DFT results

Formula & Symmetry & System & Functional & Calculated signed gap of the bands employed (below zero for overlapping bands) [eV] \\
\hline
CsCuZrSe3 & Cmcm & temperature: 300, doping: 20 & r²SCAN's bands with HSE06's correction to the gap (without spin-orbit coupling) & 1.03 \\